DFT results

CuK2NbSe4(0 1 0) in Fddd, No. 70, 10.0-Å-thick slab by DFT-HSE06 => calculated Eg 1.83 eV
CdHg2S4Zn in R3m, No. 160, Al incorporated on the Zn sublattice, 1 out of 4 by DFT-r2SCAN => lattice constant a 4.098 Å, c 40.53 Å, average bond length at the dopant site (4 nearest neighbors) 2.336 Å, volumetric strain based on volume per atom 1.341 %